Calculated properties

compound; space group; system; method; remark; result
YCuOTe; P4/nmm; (101) surface, ending in Te over CuO, from the bulk band edges; r2SCAN; -; electron affinity 3.2 eV
SnMoO2; C2/m; (001) surface, ending in half a plane of Sn over O; r2SCAN+rVV10; -; surface formation energy 0.5 J m⁻²
Li3NbO4; I-43m; O vacancy, site 24g at 0.12 0.12 0.64, in the growth that favours it most; r2SCAN with HSE06 band edges; further charges may be stable; formation energy (EF = Eg/2) -0.13 eV
4H-SiC; -; pair made of a S-for-C substitution and a Ge-for-Si substitution; r2SCAN; -; "ΔE relative to the closest pair (lowest found, q = +2, d = 3.61 Å) -0.09 eV; ΔE relative to the closest pair (lowest found, q = +2, d = 3.62 Å) -0.10 eV"
hexagonal ZrO; -; (11-20) surface, 3 Zr termination above O; r2SCAN; -; electron work function 3.8 eV
monoclinic GaLiCl4; P21/c; (100) surface, Cl termination above GaCl, from the bulk band edges; r2SCAN; -; E_vac − E_VBM 8.8 eV
rhombohedral Ga4CdAs4Se; R3m; Se on the As site, 3a site (0, 0, 0.05), most favorable growth conditions for the defect; r2SCAN with HSE06 band edges; -; formation energy (EF = Eg/2) -0.02 eV
monoclinic Sr2BN2I; P21/m; (10-1) surface, 2 I termination above Sr; r2SCAN; -; surface formation energy 0.4 J m⁻²